amorphous In-Ga-Zn oxide (In:Ga:Zn = 2:3:1), Ga atom (with a share of the trapped electrons; neighbours O at 1.93, 1.95 and 1.99 Å; nearest metal Zn at 2.51 Å; 1.77 Å from the defect) at an O vacancy with one H 3.9 Å away (charge -1; as H on metal; the missing O was bonded to 1 In, 2 Ga and 1 Zn; the metals nearest to the vacant site are Zn at 1.5 Å, Ga at 1.8 Å, Ga at 2.1 Å, Zn at 2.6 Å and In at 3.6 Å) by DFT (r2SCAN) (remark: such values missed their lab check; a learned potential made the glass; metals trap two of the electrons, and in HSE06 such forms are almost never as stable as charge +1) -> quadrupole coupling C_Q of ⁷¹Ga -26.6 MHz, field-gradient asymmetry η 0.11
amorphous Ga-Zn-O with Ga:Zn = 1:1, Ga atom (bonded to 4 O; 3.94 Å from the defect) at an O vacancy (charge 0; the missing O was bonded to 2 Ga and 1 Zn; nearest metals Ga at 1.2 Å, Ga at 1.6 Å, Zn at 2.1 Å, Zn at 2.8 Å and Ga at 3.2 Å) by HSE06 on r2SCAN geometries (remark: such values missed their lab check; a learned potential made the glass) -> quadrupole coupling C_Q of ⁷¹Ga -10.1 MHz
amorphous phase of In-Ga-Zn-O with 1:4:1 cation stoichiometry, Ga atom (bonded to 5 O; 2.42 Å from the defect) at interstitial H (charge -1; as a hydroxyl; nearest metals Ga at 2.4 Å, Ga at 2.5 Å, In at 2.5 Å, Ga at 3.3 Å and Ga at 3.5 Å) by HSE06 on r2SCAN geometries (remark: such values missed their lab check; a learned potential made the glass; the structure isn't a minimum in HSE06; metals trap two of the electrons, and in HSE06 such forms are almost never as stable as charge +1; includes a lasting rearrangement of the glass) -> quadrupole coupling C_Q of ⁷¹Ga -10.6 MHz
amorphous phase of In-Ga-Zn-O with 3:2:1 cation stoichiometry, Ga atom (bonded to 4 O at 1.81 to 1.88 Å), quenched, defect-free, sample ID 3 by LAK on r2SCAN geometries (remark: such values missed their lab check; a learned potential made the glass; the sign means little, as η is near 1) -> quadrupole coupling C_Q of ⁷¹Ga -12.2 MHz
amorphous form of Ga2O3, Ga atom (bonded to 4 O; 3.16 Å from the defect) at an O vacancy holding one H (charge -1; as H on metal; the missing O was bonded to 3 Ga; nearest metals Ga at 1.5 Å, Ga at 1.8 Å, Ga at 2.2 Å, Ga at 3.3 Å and Ga at 3.4 Å) by LAK on r2SCAN geometries (remark: such values missed their lab check; a learned potential made the glass; metals trap two of the electrons) -> quadrupole coupling C_Q of ⁷¹Ga -25.8 MHz
amorphous In-Ga-Zn oxide (In:Ga:Zn = 1:2:1), Ga atom (bonded to 4 O; 3.50 Å from the defect) at an O vacancy holding one H (charge -1; as H on metal; the missing O was bonded to 1 In and 2 Ga; nearest metals Ga at 1.7 Å, Ga at 2.1 Å, Ga at 2.5 Å, In at 3.2 Å and In at 3.4 Å) by HSE06 on r2SCAN geometries (remark: such values missed their lab check; a learned potential made the glass; metals trap two of the electrons, and in HSE06 such forms are almost never as stable as charge +1; includes a lasting rearrangement of the glass) -> quadrupole coupling C_Q of ⁷¹Ga 17.3 MHz
amorphous In-Ga-O with In:Ga = 1:2, Ga atom (bonded to 6 O; 3.65 Å from the defect) at interstitial H (charge -1; as a hydroxyl; nearest metals Ga at 2.4 Å, Ga at 2.6 Å, In at 2.6 Å, Ga at 2.7 Å and In at 3.0 Å) by HSE06 on r2SCAN geometries (remark: such values missed their lab check; a learned potential made the glass; metals trap two of the electrons, and in HSE06 such forms are almost never as stable as charge +1; the sign means little, as η is near 1) -> quadrupole coupling C_Q of ⁷¹Ga 8.4 MHz
amorphous phase of In-Ga-Zn-O with 1:1:4 cation stoichiometry, Ga atom (bonded to 4 O; 2.94 Å from the defect) at an O vacancy (charge +2; the missing O was bonded to 1 In, 1 Ga and 2 Zn; nearest metals Zn at 2.1 Å, Zn at 2.3 Å, Ga at 2.3 Å, In at 2.6 Å and Ga at 2.9 Å) by LAK on r2SCAN geometries (remark: such values missed their lab check; a learned potential made the glass) -> quadrupole coupling C_Q of ⁷¹Ga -12.3 MHz
amorphous In-Ga-O with In:Ga = 2:1, Ga atom (bonded to 4 O; 3.00 Å from the defect) at an O vacancy holding one H (charge +1; as H on metal; the missing O was bonded to 2 In and 1 Ga; nearest metals Ga at 1.9 Å, In at 2.1 Å, In at 2.4 Å, Ga at 3.0 Å and In at 3.1 Å) by HSE06 on r2SCAN geometries (remark: such values missed their lab check; a learned potential made the glass) -> quadrupole coupling C_Q of ⁷¹Ga -19.0 MHz
amorphous phase of In-Ga-Zn-O with 2:1:2 cation stoichiometry, Ga atom (bonded to 4 O at 1.80 to 1.90 Å), quenched, defect-free, sample ID 5 by r2SCAN with semicore states (remark: such values missed their lab check; a learned potential made the glass) -> quadrupole coupling C_Q of ⁷¹Ga -20.3 MHz
amorphous In-Ga-O with In:Ga = 1:1, Ga atom (bonded to 4 O; 3.98 Å from the defect) at an O vacancy (charge +2; the missing O was bonded to 1 In and 2 Ga; nearest metals Ga at 2.2 Å, Ga at 2.3 Å, In at 2.5 Å, Ga at 2.8 Å and Ga at 3.6 Å) by LAK on r2SCAN geometries (remark: such values missed their lab check; a learned potential made the glass) -> quadrupole coupling C_Q of ⁷¹Ga 8.4 MHz
amorphous Ga-Zn-O with Ga:Zn = 2:1, Ga atom (bonded to 5 O; 3.54 Å from the defect) at an O vacancy (charge +2; the missing O was bonded to 2 Ga and 1 Zn; nearest metals Ga at 2.1 Å, Zn at 2.1 Å, Ga at 2.5 Å, Zn at 2.8 Å and Ga at 3.1 Å) by HSE06 on r2SCAN geometries (remark: such values missed their lab check; a learned potential made the glass; includes a lasting rearrangement of the glass) -> quadrupole coupling C_Q of ⁷¹Ga 32.8 MHz
amorphous In-Ga-Zn oxide (In:Ga:Zn = 1:3:2), Ga atom (bonded to 5 O; 2.34 Å from the defect) at interstitial H (charge +1; as a hydroxyl; nearest metals Ga at 2.3 Å, Ga at 2.4 Å, Zn at 2.5 Å, Zn at 2.9 Å and Ga at 3.1 Å) by HSE06 on r2SCAN geometries (remark: such values missed their lab check; a learned potential made the glass; includes a lasting rearrangement of the glass) -> quadrupole coupling C_Q of ⁷¹Ga 12.1 MHz
amorphous In-Ga oxide (In:Ga = 1:5), Ga atom (bonded to 6 O; 3.62 Å from the defect) at an O vacancy (charge +2; the missing O was bonded to 3 Ga; nearest metals Ga at 1.9 Å, Ga at 1.9 Å, Ga at 2.0 Å, Ga at 3.5 Å and Ga at 3.6 Å) by DFT (r2SCAN) (remark: such values missed their lab check; a learned potential made the glass) -> quadrupole coupling C_Q of ⁷¹Ga -21.1 MHz, field-gradient asymmetry η 0.37
amorphous Ga-Zn-O with Ga:Zn = 5:1, Ga atom (neighbours O at 1.83, 1.87, 1.97, 1.99 and 2.03 Å; nearest metal Ga at 2.92 Å; 2.38 Å from the defect) at interstitial H (charge +1; as a hydroxyl; nearest metals Ga at 2.3 Å, Ga at 2.4 Å, Ga at 2.5 Å, Ga at 2.6 Å and Ga at 3.4 Å) by HSE06 on r2SCAN geometries (remark: such values missed their lab check; a learned potential made the glass; includes a lasting rearrangement of the glass) -> quadrupole coupling C_Q of ⁷¹Ga -20.1 MHz, field-gradient asymmetry η 0.73
amorphous Ga-Zn-O with Ga:Zn = 1:5, Ga atom (bonded to 4 O; 2.98 Å from the defect) (the higher in coupling of 2 such) at interstitial H (charge -1; as H on metal; nearest metals Zn at 1.6 Å, Zn at 1.7 Å, Zn at 2.7 Å, Zn at 2.9 Å and Zn at 3.0 Å) by LAK on r2SCAN geometries (remark: such values missed their lab check; a learned potential made the glass; usually not the lowest form at this charge; includes a lasting rearrangement of the glass) -> quadrupole coupling C_Q of ⁷¹Ga 11.4 MHz
amorphous Ga-Zn-O with Ga:Zn = 1:2, Ga atom (bonded to 4 O; 3.17 Å from the defect) at interstitial H (charge -1; as H on metal; nearest metals Zn at 1.6 Å, Zn at 1.8 Å, Ga at 3.2 Å, Ga at 3.4 Å and Zn at 3.5 Å) by LAK on r2SCAN geometries (remark: such values missed their lab check; a learned potential made the glass; usually not the lowest form at this charge; includes a lasting rearrangement of the glass) -> quadrupole coupling C_Q of ⁷¹Ga 23.7 MHz
amorphous phase of In-Ga-Zn-O with 4:1:1 cation stoichiometry, Ga atom (bonded to 4 O at 1.83 to 1.94 Å), quenched, defect-free, sample ID 6 by r2SCAN with semicore states (remark: such values missed their lab check; a learned potential made the glass; the sign means little, as η is near 1) -> quadrupole coupling C_Q of ⁷¹Ga 17.8 MHz
amorphous phase of In-Ga-Zn-O with 1:1:2 cation stoichiometry, Ga atom (neighbours O at 1.86, 1.86, 1.86 and 1.97 Å; nearest metal Ga at 2.83 Å; 3.33 Å from the defect) at an O vacancy (charge +2; the missing O was bonded to 1 Ga and 3 Zn; nearest metals Zn at 1.7 Å, Zn at 2.4 Å, Ga at 2.4 Å, Zn at 3.0 Å and Ga at 3.3 Å) by LAK on r2SCAN geometries (remark: such values missed their lab check; a learned potential made the glass; includes a lasting rearrangement of the glass) -> quadrupole coupling C_Q of ⁷¹Ga 37.6 MHz, field-gradient asymmetry η 0.40
amorphous form of InGaZnO4, Ga atom (bonded to 4 O; 2.34 Å from the defect) at interstitial H (charge +1; as a hydroxyl; nearest metals Ga at 2.3 Å, In at 2.5 Å, Zn at 2.5 Å, In at 2.8 Å and In at 3.4 Å) by LAK on r2SCAN geometries (remark: such values missed their lab check; a learned potential made the glass; includes a lasting rearrangement of the glass) -> quadrupole coupling C_Q of ⁷¹Ga 14.1 MHz
amorphous In-Ga oxide (In:Ga = 3:1), Ga atom (bonded to 4 O; 3.52 Å from the defect) at an O vacancy holding two H (charge +2; as one H on metal and a hydroxyl; the missing O was bonded to 2 In and 2 Ga; nearest metals Ga at 1.8 Å, In at 2.4 Å, Ga at 2.4 Å, In at 2.4 Å and Ga at 3.4 Å) by LAK on r2SCAN geometries (remark: such values missed their lab check; a learned potential made the glass) -> quadrupole coupling C_Q of ⁷¹Ga 21.8 MHz